RPBE on rescaled PBEsol geometries gives the step edge parallel to [0-11] (vicinal tilt toward (100)) between (211) terraces of tungsten (Im-3m) (1 ML high, unreconstructed) (remark: the same calculation in r2SCAN+rVV10 missed its lab check; not converged with the slab's thickness or the k-mesh; depends on the convention for the terraces' area, here their perpendicular projection) a ratio of step energies (this one's per length to that of the step along [-111]) of 2.19.

PBEsol predicts that the surface step with line direction [001] on the (110) plane of rhodium metal (Fm-3m) (1 ML high, unreconstructed) (remark: the same calculation in r2SCAN+rVV10 missed its lab check; not converged with the slab's thickness or the k-mesh; sensitive to numerical error, as the lowest step costs so little) has a ratio of step energies (this one's per length to that of the step along [1-10]) of 137.77.

r2SCAN+rVV10 on rescaled PBEsol geometries predicts that the A step (close-packed, with a square microfacet) on the (111) surface of Cu (Fm-3m) (unreconstructed, one layer high) (remark: this method missed its lab check; not resolved from 1) has a ratio of step energies (this one's per length to that of the B step (close-packed, with a triangular microfacet)) of 1.05.